First-principles data

| compound | space group | method | E_form [eV atom⁻¹] | observed |
|---|---|---|---|---|
| LaPdSn3 | Pmn2_1 | r2SCAN | -0.66 | - |
| Ba2BiIr3O12 | C2/m | r2SCAN | -1.41 | - |
| RbCa(CO3)F (rubidium calcium carbonate fluoride) | P-6m2 | r2SCAN | -2.60 | - |
| Cs2Pt(SeO3)2 | C2/m | r2SCAN | -1.15 | - |
| PbTe (lead telluride) | Cm | r2SCAN+rVV10 | -0.40 | PbTe (altaite, Fm-3m): formation enthalpy -70.91 kJ/mol (298 K) |
| Fr4TiSe4 | I-42m | r2SCAN+rVV10 | -1.42 | - |
| Nb6BiSb | Pm-3 | r2SCAN | -0.20 | - |
| Na4Sc3NpS8 | R-3m | r2SCAN | -1.98 | - |
| Mo2Sb3 | C2/m | r2SCAN | 0.01 | - |
| K2PaV2O7 | C2/m | r2SCAN+U | -2.76 | - |
| La5PdGa4 | P4/mmm | r2SCAN | -0.64 | - |
| MnFeIrAl | F-43m | r2SCAN | -0.45 | - |